## Ba₃CdCo₂O₆ (C2), element: Co
PBEsol+U+V (U and V by linear response) results
maximum atomic moment m_max within PBEsol+U+V: 2.41 μB

## SrFe2O4 (P21), element: Fe
PBEsol+U+V (U and V by linear response) results
maximum atomic moment m_max within PBEsol+U+V: 3.57 μB